First-principles data

1. AcCuOTe (space group P4/nmm, #129): r2SCAN lattice constant a 4.291 Å, lattice constant c 9.487 Å, density 8.255 g/cm³, mean distance to the nearest neighbour 2.571 Å
2. Co4Rh (space group I4/m, #87), ε_biax = -1% in the (001) plane: r2SCAN lattice constant a 5.651 Å, lattice constant c 3.621 Å, density 9.727 g/cm³, mean distance to the nearest neighbour 2.484 Å, shortest distance from Rh to its first shell of neighbours 2.531 Å, longest distance from Rh to its first shell of neighbours 2.556 Å